Simulation summary

Crystal & System & Functional & Barrier to long-range migration in 3D [eV] \\
\hline
zinc-blende GaP & interstitial potassium (K$_{i}$) diffusion, +1 charge state & RPA+ on r2SCAN's orbitals & 1.23 \\